Simulation summary

Mo3SnS6Se2 [P3m1]; GFN1-xTB (tight binding); near-Fermi-level density of states (DOS, window half-width ≈ 0.4 eV) 0.120 states/eV per atom
V6IrNi [Pm-3], Ru substituting for Ir, 1 in 4; GGA-PBEsol; ΔE_sub 0.88 eV